DFT results

DFT-PBEsol run on (La,Si):ZrO2, tetragonal P42/nmc, 12.5% La plus 6.25% Si cation-site substitution with compensating vacancies on 3.12% of O sites, stress-free, one quasi-random Zr26La4Si2O62 cell (remark: the same calculation in r2SCAN+rVV10 missed its lab check; the tetragonal cell is distorted, and is tetragonal only on average) finished: mean strain-clamped static permittivity, electronic plus ionic = 28.3, lowest principal static dielectric constant at constant strain = 26.4, ε2^S (static, ε1^S ≤ ε2^S ≤ ε3^S, principal values) = 27.5, largest principal static εr at constant strain = 31.0
r2SCAN+rVV10 run on ZrO2, polar orthorhombic phase (Pca21), (001) film at -2% biaxial strain (remark: not checked against measurements) finished: mean strain-clamped static permittivity, electronic plus ionic = 23.4, through-thickness static dielectric constant at fixed strain = 25.7, mean high-frequency relative permittivity = 5.07, static dielectric constant for E ∥ a (long axis), clamped cell = 20.1, ε22^S (static) = 24.3, static dielectric constant along the polar c axis at fixed strain = 25.7
DFT-HSE06 run on tetragonal (P42/nmc) ZrO2 with Sc on 3.12% of the cation sites and Ta on 3.12% of the cation sites, stress-free, one quasi-random Zr30ScTaO64 cell (remark: the same calculation in r2SCAN+rVV10 missed its lab check; functionals disagree widely) finished: mean strain-clamped static permittivity, electronic plus ionic = 74.1, lowest principal static dielectric constant at constant strain = 19.1, ε2^S (static, ε1^S ≤ ε2^S ≤ ε3^S, principal values) = 84.2, largest principal static εr at constant strain = 119.2
DFT (LDA) run on tetragonal (P42/nmc) HfO2, clamped to the polar phase's (001) plane at +1% biaxial strain, in its own lowest orientation (remark: the same calculation in r2SCAN+rVV10 missed its lab check; linear only in small fields; functionals disagree widely) finished: mean strain-clamped static permittivity, electronic plus ionic = 101.8, clamped out-of-plane static dielectric constant with the c axis lying in the film plane = 133.9, lowest principal static dielectric constant at constant strain = 17.4, ε2^S (static, ε1^S ≤ ε2^S ≤ ε3^S, principal values) = 133.9, largest principal static εr at constant strain = 154.1